Computed values

Within r2SCAN on HSE06 geometries, B on N's site next to Si on B's site in h-BN (space group P63/mmc) (at the measured lattice, charge 0, spin 1/2, about Cs symmetry, nucleus: B with 2 B at 1.61 Å and 1 Si at 1.76 Å, part of the defect and with the most spin) (remark: in a test radical the isotropic part was over 25% off the all-electron value) is found to have an a_iso(¹¹B) of 270 MHz and a ¹¹B anisotropic hyperfine constant b (A∥ = a + 2b) of 23.4 MHz.